DFT results

With r²SCAN+rVV10, we obtain for the (100) surface of Cd2ZnS3 in Imm2 a surface energy γ of 0.6 J/m^2. Calculations on the (11-20) Mg4Ag5In surface in R-3m, No. 166 with DFT-r2SCAN yield a surface energy γ of 0.9 J/m^2. Calculations on the (010) Ga24Si5CO48 surface in P2/m, No. 10 with DFT-r2SCAN (remark: perhaps lowered by a distortion) yield a surface energy γ of 1.2 J/m^2. Calculations on the (100) Mg2IrGa3 surface in Cmcm, No. 63 with DFT-r2SCAN yield a surface energy γ of 0.8 J/m^2.